DFT results

compound & symmetry & theory & result & experiment \\
\hline
trigonal CaMn$_{2}$N$_{2}$ & P$\bar{3}$m1 & DFT-r2SCAN & cell volume per atom 12.6 Å^3/atom & - \\
3R-NbS2 & R3m & DFT-r2SCAN & calculated density 4.20 g/cc; energy above the convex hull of competing phases -22 meV per atom; cohesive energy 5.33 eV/atom; DOS(E$_{F}$) 0.53 per eV per atom & density = 4.4 g/cm³ (rhombohedral, 298 K); NbS2 (phase not stated): cohesive energy = 5.68 eV per atom \\